First-principles data

Formula & Case & Method & Remark & Minimum nonbonded H(ads)···Ru(surf) distance [Å] & Largest Δd(Ti-N) on adsorption [Å] \\
\hline
Ti(NMe2)4 adsorbed on Ru(0001), with a full layer of H in fcc hollows & molecular adsorption, coverage 0.99 nm⁻² & r2SCAN+rVV10 & at best metastable, as a reacted form is lower in r2SCAN+rVV10 & 2.90 & 0.029 \\